Calculated properties

TiO2 (anatase, 8 f.u. cell, 1 Zr in place of Ti), (101) film at +2% biaxial strain, space group P1, the ideal anatase cell's axes | GGA-PBEsol (remark: not checked against measurements; includes local shifts around the defects) | average polar shift of Ti in the a direction 0.004 Å | mean polar displacement Δ_Ti along b 0.014 Å | c component of the average Ti polar displacement 0.002 Å
Ruddlesden-Popper Sr3Ti2O7 supercell (2 f.u.) containing 1 La on the Sr sublattice and 1 Al on the Ti sublattice, lowest arrangement found, stress-free, space group Amm2, the ideal Ruddlesden-Popper cell's axes a ≤ b | r²SCAN+rVV10 (remark: not checked against measurements; functionals disagree on whether it's polar; includes local shifts around the defects) | average polar shift of Ti in the a direction 0.000 Å | mean polar displacement Δ_Ti along b 0.000 Å | c component of the average Ti polar displacement 0.003 Å | ionic dipole moment per unit volume from formal charges 0.3 μC cm⁻²
rutile TiO2 with 1 Al for Ti and 1 Ta for Ti in 8 formula units, lowest arrangement found, (110) film at -2% biaxial strain, space group Cm, the ideal rutile cell's axes a ≤ b | GGA-PBEsol (remark: not checked against measurements; for one orientation of the dopants; undoped rutile TiO2 comes out much too soft; includes local shifts around the defects) | average polar shift of Ti in the a direction 0.024 Å | mean polar displacement Δ_Ti along b 0.024 Å | c component of the average Ti polar displacement 0.025 Å
Er-substituted rutile TiO2 (8-f.u. supercell, 2 Er_Ti, 1 oxygen vacancy), minimum-energy arrangement among those tried, cell and ions relaxed to zero stress, Imm2, a ≤ b along the undistorted rutile axes | DFT-LDA (remark: not checked against measurements; undoped rutile TiO2 comes out much too soft; includes local shifts around the defects) | average polar shift of Ti in the a direction 0.072 Å | mean polar displacement Δ_Ti along b 0.072 Å | c component of the average Ti polar displacement 0.000 Å | ionic dipole moment per unit volume from formal charges 9.3 μC cm⁻²